Simulation summary

At the PBE level, BaPbSO<sub>6</sub>(110) surface in F-43m (8.8 Å film) (remark: doubtful: the cell's symmetry or starting geometry may have kept it from a lower structure) shows a ⟨d<sub>NN</sub>⟩ of 1.856 Å, a slab thickness between the outermost nuclei of 7.938 Å and a shortest interatomic distance of 1.597 Å. According to r²SCAN, the (010) surface of PbSO3 in P21/m (5.4 Å film) has a ⟨d<sub>NN</sub>⟩ of 1.695 Å, a slab thickness between the outermost nuclei of 4.763 Å and a shortest interatomic distance of 1.478 Å. At the PBEsol level, CoPdGe(100) surface in P4/nmm (7.1 Å film) shows a ⟨d<sub>NN</sub>⟩ of 2.400 Å, a slab thickness between the outermost nuclei of 5.611 Å and a shortest interatomic distance of 2.348 Å. At the PBEsol level, AlBN<sub>2</sub>(11-20) surface in P3m1 (8.6 Å film) shows a ⟨d<sub>NN</sub>⟩ of 1.593 Å, a slab thickness between the outermost nuclei of 7.455 Å and a shortest interatomic distance of 1.441 Å. According to PBE, the (100) surface of SrPbZrTiO6 in I-4 (11.4 Å film) has a ⟨d<sub>NN</sub>⟩ of 2.062 Å, a slab thickness between the outermost nuclei of 10.60 Å and a shortest interatomic distance of 1.774 Å. At the PBEsol level, W<sub>3</sub>Mo<sub>2</sub>Si<sub>10</sub>(001) surface in C2/m (14.8 Å film) shows a ⟨d<sub>NN</sub>⟩ of 2.559 Å, a slab thickness between the outermost nuclei of 13.57 Å and a shortest interatomic distance of 2.512 Å. According to PBE, KCaCO<sub>3</sub>F(11-20) surface in P-6m2 (10.3 Å film) has a ⟨d<sub>NN</sub>⟩ of 1.788 Å, a slab thickness between the outermost nuclei of 9.768 Å and a shortest interatomic distance of 1.273 Å. At the PBEsol level, TiTaSi<sub>4</sub>(110) surface in C2/m (6.8 Å film) shows a ⟨d<sub>NN</sub>⟩ of 2.475 Å, a slab thickness between the outermost nuclei of 5.720 Å and a shortest interatomic distance of 2.389 Å. At the LDA level, NbWB<sub>2</sub>(010) surface in Amm2 (9.6 Å film) shows a ⟨d<sub>NN</sub>⟩ of 2.057 Å, a slab thickness between the outermost nuclei of 7.956 Å and a shortest interatomic distance of 1.763 Å. According to PBEsol, the (010) surface plane of brookite (TiO<sub>2</sub>) (9.2 Å film) has a ⟨d<sub>NN</sub>⟩ of 1.846 Å, a slab thickness between the outermost nuclei of 8.808 Å and a shortest interatomic distance of 1.783 Å. At the LDA level, CdZn<sub>4</sub>Se<sub>5</sub>(100) surface in I-4m2 (6.0 Å film) shows a ⟨d<sub>NN</sub>⟩ of 2.402 Å, a slab thickness between the outermost nuclei of 4.508 Å and a shortest interatomic distance of 2.366 Å. At the PBEsol level, the (111) surface of vacancy-ordered double perovskite Cs2TeCl6 in Fm-3m (18.1 Å film) shows a ⟨d<sub>NN</sub>⟩ of 2.787 Å, a slab thickness between the outermost nuclei of 14.97 Å and a shortest interatomic distance of 2.536 Å. At the LDA level, Pt<sub>2</sub>NiCd(010) surface in C2/m (6.9 Å film) shows a ⟨d<sub>NN</sub>⟩ of 2.551 Å, a slab thickness between the outermost nuclei of 5.961 Å and a shortest interatomic distance of 2.433 Å. At the PBE level, a sheet of VReSeS3 shows a ⟨d<sub>NN</sub>⟩ of 2.379 Å, a thickness between the outermost atoms of 3.211 Å, an a-axis lattice constant of 3.164 Å, a lattice parameter b of 5.493 Å, a mean separation ⟨d⟩ between sulfur and its 3 closest neighbors of 2.367 Å and a mean separation ⟨d⟩ between selenium and its 3 closest neighbors of 2.501 Å. According to PBE, NiAs-type CrTe(10-10) surface (3.6 Å film) has a ⟨d<sub>NN</sub>⟩ of 2.805 Å, a slab thickness between the outermost nuclei of 2.171 Å and a shortest interatomic distance of 2.805 Å. According to PBEsol, WN(10-10) surface in P6<sub>3</sub>mc (10.0 Å film) has a ⟨d<sub>NN</sub>⟩ of 1.982 Å, a slab thickness between the outermost nuclei of 8.692 Å and a shortest interatomic distance of 1.949 Å.